First-principles data

1. rhombohedral mercury zinc telluride HgZn₄Te₅ (R3m), at a pressure of 1.5 GPa: HSE06 calculated Eg 1.40 eV
2. orthorhombic W₂Mo₂Al₃Pt intermetallic (Cmm2), in the W₂Mo₂Ir₃Pt lattice: HISS+SOC calculated Eg 0.00 eV
3. cubic TaNbV₄ intermetallic (F4̄3m): HSE12s calculated Eg 0.00 eV
4. InSnCu4 (F-43m): HSE06 calculated Eg 0.00 eV
5. tetragonal Li₂PbGeS₄ (I4̄2m): PBE0 calculated Eg 3.76 eV [experiment: band gap = 2.41 eV (tetragonal)]
6. orthorhombic CdZn₃SeTe₃ (Pmm2), in the MgZn₃SeTe₃ lattice: PBEsol+SOC calculated Eg 0.61 eV
7. hcp Na: r²SCAN calculated Eg 0.00 eV [experiment: Na (phase not stated): band gap = 0 eV (a metal, no gap)]
8. NbW (Fd-3m), -1% uniaxial strain along [001]: r²SCAN calculated Eg 0.00 eV
9. tetragonal Zr₂InAl intermetallic (I4̄m2): HSE06 calculated Eg 0.00 eV
10. tetragonal Al₃P₂As (P4̄m2), at a pressure of 4 GPa: HSE06 calculated Eg 2.04 eV
11. tetragonal lanthanum silver telluride LaAgTe (P4/nmm): HSE06 calculated Eg 0.00 eV
12. monoclinic MgIn₂GeN₄ (Pm): HSE06 calculated Eg 1.41 eV